Simulation summary

crystal  system  method  remark  isotropic ⁵⁵Mn HFC a_iso [MHz]  uniaxial hyperfine parameter b of manganese-55 (defined by A∥ = a + 2b) [MHz]
alpha-GaN  substitutional boron impurity at the gallium site paired with a substitutional manganese impurity at the gallium site, charge -1, spin 5/2, about C1 symmetry, nucleus: Mn with 4 N at 2.07 to 2.12 Å, part of the defect and with the most spin  DD-PBE0 on HSE06 geometries  transition-metal guests' couplings missed their lab check; the orbital term is left out, and may be large  -101  -0.73